Simulation summary

| Compound | Case | Functional | Remark | ⁶⁷Zn quadrupolar coupling constant C_Q [MHz] |
|---|---|---|---|---|
| am-InGaZnO₄ | Zn atom (bonded to 4 O at 1.93 to 2.03 Å) (the lower in coupling of 2 such), defect-free, melt-quenched sample 8 | HSE06 on r2SCAN geometries | such values missed their lab check; a learned potential made the glass | -14.7 |